Calculated properties

At the r2SCAN+rVV10 level, LiBeF3 (lithium trifluoroberyllate) in C2/c shows a density of 2.75 g/cm³, an energy above competing phases of -6 meV/atom and a cohesive energy of 5.05 eV/atom.
At the r2SCAN+rVV10 level, K2GeO2 in P2_12_12_1 shows a volume of 18.9 Å³ per atom.
According to r2SCAN meta-GGA, Ba8Pt in I4/mmm has a density of 3.99 g/cm³ and a cohesive energy of 2.67 eV/atom.
According to HSE06 hybrid DFT, wurtzite CuCl in P63mc has a computed band gap of 2.46 eV. In experiments on CuCl (F-43m), the band gap is 3.5 eV (direct, approximate).
According to r2SCAN meta-GGA, YB3O6 in P1 has a volume of 11.5 Å³ per atom.
At the r2SCAN meta-GGA level, K2LaAu2Se2 in R-3m shows a magnetic moment of 0.00 μB per atom.
According to r2SCAN+rVV10, AuGeAs2Te5 in P2/m has a density of 6.73 g/cm³, an energy above competing phases of 58 meV/atom and a cohesive energy of 2.93 eV/atom.
According to r2SCAN meta-GGA, Sr2AgZn3 in Imm2 has a volume of 25.6 Å³ per atom.
At the r2SCAN+rVV10 level, K2TiOF4 in P4mm shows a static dielectric constant of 8.6.
According to r2SCAN meta-GGA, Ag3O in P6_3/mcm has a magnetic moment of 0.00 μB per atom.
According to r2SCAN meta-GGA, LiMg2Sn2 in P-3m1 has a formation energy of -0.11 eV per atom.
According to r2SCAN+rVV10, ZrO2 (zirconium(IV) oxide) in Pnma has a formation energy of -3.77 eV per atom. When ZrO2 (monoclinic, P21/c) is measured, the formation enthalpy is -259 kcal/mol, or -3.74 eV/atom (298 K).
According to r2SCAN meta-GGA, Ti6RuBi2 in P-62m has a formation energy of -0.24 eV per atom.
According to DFT-LDA, PtZnSi in F-43m (compare: structure) has a volume in LDA of 15.77 Å³ per atom and a formation energy in LDA of -0.457 eV per atom.
At the r2SCAN meta-GGA level, Sc3Se8 in R-3 shows a formation energy of -1.17 eV per atom.
According to HSE06 hybrid DFT, CsCo2TaSe6 in Cm has a computed least direct gap of 1.23 eV.
According to Boltzmann equation in PET-MAD, on a structure that the potential relaxed and DFT didn't, KZnVO4 in Pna2_1 (temperature: 300) has a mean width of the phonons, as a share of their frequency, at 300 K by the Boltzmann equation in a learned potential of 12.6 %.
According to r2SCAN+rVV10, from the optical spectrum, Na8OF3 in R-3m has a plasma energy of the free electrons of 3.20 eV.
At the anisotropic Eliashberg theory in PBEsol level, CaOsB in P4/nmm shows a superconducting temperature by anisotropic Eliashberg theory of 0.6 K.
At the HSE06 hybrid DFT level, BiOI in Pnma shows a computed least direct gap of 2.95 eV. In the lab, BiOI (P4/nmm) shows a smallest direct gap of 1.94 eV (298 K, optical absorption).
According to r2SCAN meta-GGA, Sc2H2S in P-3m1 has a volume of 12.5 Å³ per atom.
At the r2SCAN+rVV10 level, α-sodium aluminum hexafluoride shows a density of 3.07 g/cm³, an energy above competing phases of -34 meV/atom and a cohesive energy of 4.68 eV/atom. As measured, it has a density of 2900 kg/m³, or 2.9 g/cm³ (cryolite, 298 K).
At the HSE06 hybrid DFT level, Li3Pd2Br7 in P-1 shows a computed band gap of 1.69 eV.
According to r2SCAN meta-GGA, MgGeO3 (magnesium metagermanate) in C2/m has a density-of-states mass of the electrons of 0.38 mₑ, an electron mass in the lightest direction of 0.31 mₑ, an electron mass in the heaviest direction of 0.43 mₑ, an electrons' distance to the next band at their edge of 1.99 eV, a density-of-states mass of the holes of 6.23 mₑ and a hole mass in the lightest direction of 3.38 mₑ.